Crystal  Symmetry  System  Theory  Remark  Result
β-gallium oxide  C2/m  H_i–O_i complex, total spin moment of 1 μB in the 0 charge state and 0 μB in the -1 charge state, with a metastable structure in the -1 charge state  DD-r2SCAN  one charge is never the lowest (negative U); the host also self-traps holes; such values missed their lab check  photoluminescence linewidth at 0 K for recombination of a valence-band hole with the defect in charge state -1 0.52 eV
rutile GeO2  P42/mnm  Cd on Ge's site, charge -1, spin 1/2, about D2h symmetry, nucleus: O with 2 Ge at 1.79 Å and 1 Cd at 2.11 Å, 2.11 Å from the atom with the most spin, mean of 2 alike  r2SCAN on HSE06 geometries  -  atomic spin population (Voronoi partitioning) -0.004 electrons
amorphous oxide with a metal composition of In:Ga:Zn = 2:3:1  -  In atom (with a share of the trapped electrons; neighbours O at 2.11, 2.21, 2.23, 2.37 and 2.38 Å; nearest metal In at 2.80 Å; 4.42 Å from the defect) at an O vacancy holding one H (charge -1; as H on metal; the missing O was bonded to 3 In and 1 Ga; nearest metals Ga at 2.0 Å, In at 2.3 Å, In at 2.3 Å, In at 2.4 Å and Ga at 2.8 Å)  LAK on r2SCAN geometries  such values missed their lab check, which had only other elements; a learned potential made the glass; it may ionize in a larger cell; metals trap two of the electrons, and in HSE06 such forms are almost never as stable as charge +1; includes a lasting rearrangement of the glass  nuclear quadrupole interaction constant C_Q(¹¹⁵In) -345 MHz; EFG asymmetry parameter η 0.26
monoclinic zirconia  P2_1/c  Pb_Zr center, charge -1, spin 1/2, about C1 symmetry, nucleus: Pb with 7 O at 2.17 to 2.48 Å, part of the defect and with the most spin  DFT-HSE06  this charge is never the stable one; the isotropic part lacks core polarization  ²⁰⁷Pb hyperfine tensor eigenvalue smallest in absolute value 42894 MHz; ²⁰⁷Pb hyperfine tensor eigenvalue intermediate in absolute value 42916 MHz; lead-207 (²⁰⁷Pb) principal hyperfine value, largest in size 42973 MHz
the reaction Ru(Me-amd)2(CO)2* → Ru(Me-amd)(CO)2* + Me-amd* on Ru(10-15) precovered with 17.7 Si per nm²  -  1.69 nm² cell, Me-amd: N,N'-dimethylacetamidinate  r2SCAN+rVV10//rev-vdW-DF2  the same calculation in rev-vdW-DF2 missed its lab check on clean surfaces' barriers; the surface itself rearranges; the layer rearranges into a lower form than its reference; the layer is metastable; DFT didn't follow the whole path  activation barrier for the back reaction starting from separately adsorbed products 3.61 eV
the reaction Ir(MeCp)(chd)* → Ir(cyclo[CH2CHCHCHCHCH])(MeCp)* + H* on Ir(211) precovered with 7.7 CO per nm²  -  1.82 nm² cell, chd: 1,3-cyclohexadiene  harmonic transition-state theory on rev-vdW-DF2  this method missed its lab check on clean surfaces' barriers; an adsorbate's ring lies on the surface, and has nearly left its metal; may be too fast, as any rise to the separated fragments isn't counted  base-10 logarithm of the forward reaction rate constant in s⁻¹ at 200 °C 13.0; base-10 logarithm of the forward reaction rate constant in s⁻¹ at 300 °C 13.1; base-10 logarithm of the forward reaction rate constant in s⁻¹ at 400 °C 13.1
unsupported (11-20) film of hexagonal (P-3m1) La2O3, 8 cation layers thick  -  Miller indices referred to a 3.9 × 3.9 × 6.1 Å cell, 4 H2O adsorbed per 41 Å² surface cell on each side  LDA on r2SCAN+rVV10 geometries  the same calculation in r2SCAN+rVV10 missed its lab check  E_surf (mean of both faces, relative to the crystal and free H2O at 0 K) -1.18 J m-2; integral adsorption energy per H2O, starting from the uncovered film (negative for exothermic uptake) -1.549 eV
the reaction SiH3CH3* → SiH2CH3* + H* on Si-terminated tetragonal WSi2(112) precovered with 4.8 CH3 per nm²  -  1.24 nm² cell  RPBE//rev-vdW-DF2  the surface itself rearranges; the layer rearranges into a higher form than its reference, and a lower one may exist; the barrier may be too low, as DFT didn't follow the whole path; DFT didn't follow the whole path; it binds differently on the clean surface  transition-state energy relative to that on the clean surface, both referenced to the gas phase 1.30 eV
bare α-Al2O3(0001)  -  band of the antisymmetric Al-O stretch of O bonded to three Al and Hf (mixed with the symmetric Hf-O stretch of O bonded to three Al and Hf; Al-O stretch of O bonded to three Al and Hf; one mode per cell) at the reacting site after the step HfCl4 → HfCl3* + Cl*, 1.4 nm² cell  rev-vdW-DF2  not checked against measurements; other bonds also changed, which the equation doesn't show; the product may have lower forms  I_IR per cell (E ⊥ surface) 35 km/mol
polar Pca2_1 Hf0.5Zr0.5O2(001) slab between the (110) faces of two molybdenum electrodes shorted together  -  8 cation planes thick, ordered alloy, bcc Mo strained to fit the film, abrupt single-domain model, polarization counted from cubic fluorite, with Hf in place of all the outermost cations at its top interface  LDA on r2SCAN+rVV10 geometries  not checked against measurements; such voltages were far off in lab checks, mostly with the wrong sign  built-in bias V_bi (TE minus BE electron barrier, D = 0) -0.06 V
Ge-substituted ZnO (P63mc, Zn-site dopant fraction 6.25%, dopant concentration 2.6×10²¹ cm⁻³)  -  periodic array of neutral dopants, at the undoped r2SCAN lattice, a competing form, site symmetry 3m  DFT-r2SCAN  not checked against measurements  energy relative to the preferred form with site symmetry m 0.39 eV; average first-shell distance around germanium 2.135 angstrom; shortest bond length around Ge 1.978 angstrom; d_max(Ge–NN) 2.607 angstrom; Ge offset from the regular lattice position 0.11 angstrom
interstitial oxygen in amorphous indium gallium zinc oxide (In:Ga:Zn = 3:1:1)  -  site whose q = 0 optimized structure is a peroxide, cation distances 1.99 Å (Zn) and 2.18 Å (In) for one O, 2.15, 2.24 and 2.64 Å (all In) for the other, n-type limit with E_F at the CBM, ½O2 reservoir  DFT-r2SCAN  a learned potential made the glass; not checked against measurements, and a related check on crystals missed; one site in one model  formation energy in charge state 0 0.45 eV